Compound & Space group & System & Functional & Remark & Result \\
\hline
pristine Cu(110) & - & ordered monolayer of the carboxylic acid C19H38O2 (R-COOH → RCOO* + ½ H2, R = octadecyl), 3.72 molecules/nm², 1 per cell & rev-vdW-DF2 & this kind of calculation missed its lab check; such changes were mostly too negative; a thicker slab binds a little more weakly & change in work function on coating -0.31 eV \\
A-La$_{2}$O$_{3}$ & - & lanthanum-site cobalt, net magnetization 5 μB (q = +1), 4 μB (q = 0) & DFT-r2SCAN & from an extrapolated curve; such barriers missed their lab check, and real ones can be far lower & classical capture barrier from the configuration-coordinate curves (electron capture at charge +1) 1.67 eV \\
gas-phase reaction NiCl$_{2}$ + HBr → NiBrCl + HCl & - & - & PW6B95-D3(BJ)//ωB97X-D3(BJ) & the same calculation in ωB97M-V missed its lab check on transition metals' reaction enthalpies & reaction enthalpy at 298 K -14.3 kJ/mol \\
the reaction HCOOH* → HCO* + OH* on Rh(211) precovered with 1.7 (MeCp) per nm² & - & 1.78 nm² cell & RPBE//rev-vdW-DF2 & the layer has a lower arrangement that the search missed; any barrier to entering the layer is left out & energy of the transition state relative to the gas-phase reactant 0.21 eV \\
zinc-blende CdTe & F-43m & Ba on Cd's site & DFT-HSE06 & - & distance from the Ba atom to its nearest neighbour, Te (charge 0) 3.17 Å; displacement of the Ba atom from the lattice site (charge 0) 1.66 Å \\
Ta & Im$\bar{3}$m & Cl interstitial at a ⟨100⟩ edge dislocation, ⟨100⟩(011) slip system, dislocation line along ⟨011⟩, one defect every 9.3 Å along the dislocation & RPBE on PBEsol geometries & the same calculation in r2SCAN missed its lab check & binding energy to the dislocation (positive if they attract) 2.77 eV \\
reaction Al(C2H5)3* → Al(C2H5)2* + C2H5* on Al-terminated RuAl(100) precovered with 2.5 Me-amd per nm² & - & 1.61 nm² cell, Me-amd: N,N'-dimethylacetamidinate & optB88-vdW//rev-vdW-DF2 & the same calculation in rev-vdW-DF2 missed its lab check on clean surfaces' barriers; the layer rearranges into a higher form than its reference, and a lower one may exist & activation barrier from the adsorbed reactant 0.84 eV; energy of the transition state relative to the gas-phase reactant -0.27 eV \\
HfZrO4 & Pc & Si on Hf's site next to interstitial H, polar orthorhombic phase, Hf and Zr in alternate (001) planes, charge 0, spin 1/2, about C1 symmetry, nucleus: Si with 3 O at 1.64 to 1.66 Å, part of the defect and with the most spin & PBEsol on HSE06 geometries & this charge is never the stable one; the isotropic part lacks core polarization & isotropic ²⁹Si hyperfine coupling a -1003 MHz; axial ²⁹Si hyperfine coupling b (A∥ = a + 2b) -50.3 MHz \\